First-principles data

Q: What does r²SCAN+rVV10 give for orthorhombic germanium selenide (uniaxial strain ε = +1.5% along [001])?
A: The directionally averaged hole effective mass (harmonic mean) is 1.000 m_e, the strain energy is 0.205 meV per atom and the applied uniaxial stress (σ > 0 for tension) is 0.325 GPa.

Q: What does PBEsol give for InGaP2 (Cm, No. 8) (uniaxial strain ε = -0.75% along [100])?
A: The directionally averaged hole effective mass (harmonic mean) is 0.187 m_e.

Task: estimate the PBE result for Sr2CaTi2O7 (I4mm, No. 107) (under biaxial strain of +2.25% in the (100) plane).
Answer: directionally averaged hole effective mass (harmonic mean) 1.473 m_e, strain energy 10.91 meV per atom and average in-plane stress (tensile positive) 5.997 GPa

Task: estimate the PBEsol result for In2AlN3 (Cmc21, No. 36) (under biaxial strain of +2.25% in the (100) plane).
Answer: directionally averaged hole effective mass (harmonic mean) 0.191 m_e, strain energy 12.03 meV per atom and average in-plane stress (tensile positive) 6.467 GPa

Task: estimate the PBEsol result for In5Ga3N8 (Cmm2, No. 35) (remark: doubtful: the gap is so narrow that the bands may be inverted).
Answer: directionally averaged hole effective mass (harmonic mean) 0.082 m_e

Task: estimate the PBE result for ScGa2AlN4 (P3m1, No. 156) (under biaxial strain of +2.4% in the (0001) plane).
Answer: directionally averaged hole effective mass (harmonic mean) 1.870 m_e, strain energy 13.49 meV per atom and average in-plane stress (tensile positive) 7.164 GPa

Q: What does mBJ give for CaPbSn2O6 (Pmm2, No. 25) (lattice fixed to that of CaPbZr2O6)?
A: The directionally averaged hole effective mass (harmonic mean) is 2.721 m_e.

Task: estimate the PBEsol result for Ba2ZrTiO6 (P4/mmm, No. 123).
Answer: directionally averaged hole effective mass (harmonic mean) 1.204 m_e

Q: What does PBE give for ScYO3 (P63/mmc, No. 194) (at a pressure of 9 GPa) (remark: doubtful)?
A: The directionally averaged hole effective mass (harmonic mean) is 2.381 m_e.

Task: estimate the PBE result for tantalum pentoxide (Ta2O5) (Pmm2, No. 25) (under +1.5% shear between [001] and [100]).
Answer: directionally averaged hole effective mass (harmonic mean) 1.887 m_e, strain energy 0.646 meV per atom and tangential stress 1.063 GPa

Q: What does r²SCAN give for SbFeO3 (R3m, No. 160) (uniaxial strain ε = -0.75% along [0001])?
A: The directionally averaged hole effective mass (harmonic mean) is 1.429 m_e, the maximum local spin moment is 3.971 Bohr magnetons, the strain energy is 0.369 meV per atom and the applied uniaxial stress (σ > 0 for tension) is -0.899 GPa.

Task: estimate the PBE result for TaNbO5 (P21/m).
Answer: directionally averaged hole effective mass (harmonic mean) 2.446 m_e

Task: estimate the optB88-vdW result for Al3P2As (P3m1, No. 156).
Answer: directionally averaged hole effective mass (harmonic mean) 0.324 m_e

Q: What does PBEsol give for NaN3 (C2/m) (at 6 GPa) (remark: doubtful)?
A: The directionally averaged hole effective mass (harmonic mean) is 2.294 m_e.

Q: What does MS2 give for AgLiTa2O6 (R3, No. 146) (remark: doubtful)?
A: The directionally averaged hole effective mass (harmonic mean) is 1.886 m_e.

Q: What does r²SCAN+D3(BJ)-ATM give for CaSrTi2O6 (Amm2) (-3% biaxial strain in the (001) plane) (remark: doubtful)?
A: The directionally averaged hole effective mass (harmonic mean) is 1.317 m_e.